a-InGaZnO4 (cooling rate 3 K/ps), O atom (bonded to 1 In, 2 Ga and 1 Zn at 1.87 to 2.28 Å), pristine structure from quench run 8 / DFT-r2SCAN (remark: such values missed their lab check; a learned potential made the glass) / ¹⁷O quadrupolar coupling constant C_Q 4.56 MHz / quadrupolar asymmetry parameter ηQ 0.51